DFT (PBEsol) gives HgAlGaS4 (space group I-4) (1 + 1 superlattice) an orientationally averaged effective hole mass (harmonic average) of 0.415 m0.